First-principles data

Q: What does PET-OMAD-S (machine-learned potential) give for a rhombohedral ZnGeN$_{2}$(11$\bar{2}$0) slab (R3m, no. 160) (4.8 Å film)?
A: The surface energy is 1.42 J/m².

Task: estimate the PET-OMat-S (machine-learned potential) result for a tetragonal SnTiSrBaO$_{6}$(100) slab (I$\bar{4}$, no. 82) (11.3 Å film).
Answer: surface energy 0.89 J/m²

Q: What does r2SCAN give for the (11$\bar{2}$0) surface plane of rhombohedral PbHgS$_{2}$ (lead mercury sulfide) (R3m, no. 160) (8.2 Å film)?
A: The surface energy is 0.22 J/m².

Q: What does PBE give for the (11$\bar{2}$0) surface plane of hexagonal HfWN$_{2}$ (hafnium tungsten nitride) (P$\bar{6}$m2, no. 187) (7.4 Å film)?
A: The surface energy is 2.33 J/m².

Task: estimate the EAM (force field) result for a L12-ordered PtFe$_{3}$(111) slab (4.2 Å film).
Answer: surface energy 2.10 J/m²

Q: What does LDA give for the (111) surface of L12 PtNi3 (Pm-3m) (8.3 Å film) (remark: doubtful: it includes the strain energy of another functional's geometry)?
A: The surface energy is 2.63 J/m².

Task: estimate the revPBE result for a rock-salt HfN(001) slab (Fm$\bar{3}$m, no. 225) (11.3 Å film) (remark: doubtful: it includes the strain energy of another functional's geometry).
Answer: surface energy 1.31 J/m²

Q: What does r2SCAN+D3(BJ) give for a trigonal AlGaAsSb(11$\bar{2}$0) slab (P3m1, no. 156) (8.5 Å film) (remark: doubtful: it includes the strain energy of another functional's geometry)?
A: The surface energy is 0.63 J/m².